Computed values

non-SCC DFTB (tight binding) predicts that 2H-SiC (P63mc) (-1.5% uniaxial strain along [0001], other dimensions held) has an energy relative to the unstrained cell of 4.055 meV/atom and a uniaxial stress, positive in tension of -8.483 GPa. PET-OMat-S (machine-learned potential) predicts that cubic Nd2V2O7 (Fd-3m, No. 227) ((001) plane strained biaxially by +1.5%) has an energy relative to the unstrained cell of 5.273 meV/atom and a mean in-plane stress, positive in tension of 4.418 GPa. PET-OMat-S (machine-learned potential) predicts that titanium(III) nitride (under uniaxial strain of -0.5% in the [001] direction) has an energy relative to the unstrained cell of 0.364 meV/atom and a uniaxial stress, positive in tension of -2.407 GPa. Tersoff (force field) predicts that rhombohedral Ge5Si9 (R3m, No. 160) ((0001) plane strained biaxially by -1.5%) has an energy relative to the unstrained cell of 6.143 meV/atom and a mean in-plane stress, positive in tension of -3.197 GPa. MACE-MPA-0 (machine-learned potential) predicts that Ti5C2N3 (R-3m) (+2% biaxial strain in the (0001) plane) has an energy relative to the unstrained cell of 12.64 meV/atom and a mean in-plane stress, positive in tension of 10.05 GPa. DFT-PBEsol predicts that calcite-type gallium orthoborate ((10-10) plane strained biaxially by +2%) has an energy relative to the unstrained cell of 7.567 meV/atom and a mean in-plane stress, positive in tension of 6.789 GPa. DFT-PBEsol gives AlIn2GaAs4 (P-42m) (+1.6% uniaxial strain along [001], other dimensions held) an energy relative to the unstrained cell of 1.773 meV/atom and a uniaxial stress, positive in tension of 1.450 GPa. vdW-DF-C09 predicts that wurtzite cadmium(II) selenide (P63mc, No. 186) ((0001) plane strained biaxially by +0.75%) has an energy relative to the unstrained cell of 0.765 meV/atom and a mean in-plane stress, positive in tension of 0.572 GPa. MACE-MPA-0 (machine-learned potential) gives hexagonal CrNiAs (P-62m, No. 189) (uniaxial [11-20] strain of +1.5%, laterally clamped) an energy relative to the unstrained cell of 1.981 meV/atom and a uniaxial stress, positive in tension of 3.094 GPa. MACE-MPA-0 (machine-learned potential) predicts that monoclinic Ge2Sb2SeTe4 (Cm, No. 8) ((001) plane strained biaxially by +0.8%) has an energy relative to the unstrained cell of 0.784 meV/atom and a mean in-plane stress, positive in tension of 0.498 GPa. AM05 gives MgCd3O4 (P3m1) (-0.5% uniaxial strain along [0001]) an energy relative to the unstrained cell of 0.097 meV/atom and a uniaxial stress, positive in tension of -0.352 GPa. PET-MAD-S 1.6 (machine-learned potential) gives CaCdSn (P-62m) (+1.12% shear strain between [11-20] and [1-100]) an energy relative to the unstrained cell of 0.245 meV/atom and a shear stress of 0.298 GPa. vdW-DF-C09 gives hexagonal MoSSe (P-6m2, No. 187) (+3% biaxial strain in (0001), no Poisson relaxation) an energy relative to the unstrained cell of 25.24 meV/atom and a mean in-plane stress, positive in tension of 6.757 GPa. DFT-PBE gives cubic Ba2AgSb (Fm-3m, No. 225) ((110) plane strained biaxially by -1%) an energy relative to the unstrained cell of 1.444 meV/atom and a mean in-plane stress, positive in tension of -0.601 GPa. PET-MAD-S 1.6 (machine-learned potential) gives orthorhombic Hf3ZrO8 (Pmm2, No. 25) (uniaxial [001] strain of +1%, laterally clamped) an energy relative to the unstrained cell of 1.136 meV/atom and a uniaxial stress, positive in tension of 3.115 GPa. PET-OMat-S (machine-learned potential) predicts that cubic lanthanum aluminium oxide ((111) plane strained biaxially by +2%) has an energy relative to the unstrained cell of 11.53 meV/atom and a mean in-plane stress, positive in tension of 8.074 GPa.